DFT results

## TaAu5 (100) surface [C2/m], 17.9 Å thick layer
LDA results
calculated band gap: 0.00 eV

## Co4NiAg3 [Cmmm]
HSE06 results
calculated band gap: 0.00 eV

## ZnGaAlO4 [Imma]
GW (G0W0@HSE06) results
calculated band gap: 6.04 eV

## TiTaAlN (11-20) surface [P-6m2], 4.5 Å thick layer
HSE12s+SOC results
calculated band gap: 0.00 eV

## Zr4CoNiPt2 [Pm]
HSE03 results
calculated band gap: 0.00 eV

## Rh2AgZn3 (110) surface [P4/mmm], 8.6 Å thick layer
HSE06 results
calculated band gap: 0.00 eV

## RhPt5Pd4 (110) surface [P4/mmm], 5.8 Å thick layer
HSE06 results
calculated band gap: 0.00 eV

## Mo2STe3 [Pmn21], sheet, 2 layers
mTASK results
calculated band gap: 0.73 eV